First-principles data

r2SCAN+SOC run on HfNb2WN4 (P-6m2), (11-20) surface, 7.4 Å film finished: vacuum work function = 4.00 eV
r2SCAN meta-GGA run on Al2CuLaNi(100) surface (P4/nmm, no. 129), 6.3 Å thin film finished: vacuum work function = 3.58 eV
HSE06 hybrid DFT run on Hf2NZn(11-20) surface (R-3m, no. 166), 9.6 Å thin film finished: vacuum work function = 3.35 eV
vdW-DF3-opt2 run on IrPt(100) surface (P4/nmm, no. 129), 9.6 Å thin film finished: vacuum work function = 5.35 eV
TM run on FeIr2Pd(11-20) surface (R-3m, no. 166), 8.1 Å thin film finished: vacuum work function = 4.71 eV
optB88-vdW run on Ir2LaZr2(100) surface (I4/mmm, no. 139), 4.5 Å thin film finished: vacuum work function = 3.52 eV
DFT (PBEsol) run on FeCo2Ni (P4mm), (110) surface, 3.5 Å film finished: vacuum work function = 4.80 eV
r2SCAN meta-GGA run on Mg5Rh6V(010) surface (Cmmm, no. 65), 6.5 Å thin film finished: vacuum work function = 4.15 eV
DFT (PBEsol) run on YInSn (P3m1), (11-20) surface, 9.1 Å film finished: vacuum work function = 3.82 eV
HSEsol run on Ga2PdRu(110) surface (P4/mmm, no. 123), 10.8 Å thin film finished: vacuum work function = 4.89 eV
r2SCAN meta-GGA run on BaCu2Rh(11-20) surface (R-3m, no. 166), 6.4 Å thin film finished: vacuum work function = 3.19 eV
optB88-vdW run on Ca2Pd6Sb3 (P-62m), (10-10) surface, 19.7 Å film finished: vacuum work function = 3.85 eV
DFT (PBEsol) run on ZrTiC (C2/m), (001) surface, 10.8 Å film finished: vacuum work function = 3.31 eV
SG4 run on RhY2Zn6(11-20) surface (P-3m1, no. 164), 11.1 Å thin film finished: vacuum work function = 3.94 eV
r2SCAN+SOC run on MoNbW4(010) surface (Amm2, no. 38), 9.5 Å thin film finished: vacuum work function = 4.22 eV
r2SCAN+D3(BJ)-ATM run on AuCa2Pt(010) surface (Amm2, no. 38), 7.8 Å thin film finished: vacuum work function = 3.02 eV
mBEEF run on Ag2GaY8, (100) surface slab, approximately 8 Å thick, indexed in the ordered unit cell, with Li on the outermost Ag sites finished: vacuum work function = 2.95 eV
BEEF-vdW run on AlLa5Mg4(110) surface (P4/mmm, no. 123), 8.2 Å thin film finished: vacuum work function = 3.41 eV
DFT (PBEsol) run on NaFeP (P4/nmm), (101) surface, 9.8 Å film finished: vacuum work function = 4.08 eV
DFT (PBEsol) run on Al4Rh3(0001) surface (R-3m, no. 166), 13.4 Å thin film finished: vacuum work function = 4.45 eV
HISS run on In3Sc2(100) surface (P4/m, no. 83), 3.5 Å thin film finished: vacuum work function = 3.87 eV
DFT (PBEsol) run on AlAu2Ca(11-20) surface (R-3m, no. 166), 6.7 Å thin film finished: vacuum work function = 3.19 eV
HSE06 hybrid DFT run on AlBaGa(11-20) surface (P-6m2, no. 187), 13.3 Å thin film finished: vacuum work function = 3.21 eV
HSE06 hybrid DFT run on CoFeNi3(001) surface (Cmcm, no. 63), 3.5 Å thin film (remark: doubtful: the run may have ended in a false, metastable or unconverged electronic or spin state) finished: vacuum work function = 4.48 eV
HISS run on LiPbYb, (11-20) surface slab, thickness ≈ 10 Å, Au substituted for the outermost Li (remark: doubtful: this k-mesh is coarse for a metal) finished: vacuum work function = 4.04 eV
optPBE-vdW run on CoMoNi2Si5(010) surface (Imm2, no. 44), 7.6 Å thin film finished: vacuum work function = 4.69 eV
HSE06 hybrid DFT run on Pd6SnTe2 (I4mm), (100) surface, 4.0 Å film (remark: doubtful: the k-mesh, or the interpolation on it, may be too coarse) finished: vacuum work function = 4.85 eV
HSE06 hybrid DFT run on C4MoTa4(100) surface (I4/m, no. 87), 10.4 Å thin film finished: vacuum work function = 3.56 eV
BEEF-vdW run on Ti6CSb2 (Fm-3m), (101) surface, 14.3 Å film finished: vacuum work function = 4.13 eV
r2SCAN meta-GGA run on BiYZr(100) surface (P4/nmm, no. 129), 6.5 Å thin film finished: vacuum work function = 3.68 eV
r2SCAN meta-GGA run on GaMnNiRh(110) surface (F-43m, no. 216), 8.3 Å thin film finished: vacuum work function = 4.61 eV
r2SCAN meta-GGA run on CNNbTi(110) surface (I4_1md, no. 109), 9.2 Å thin film finished: vacuum work function = 3.40 eV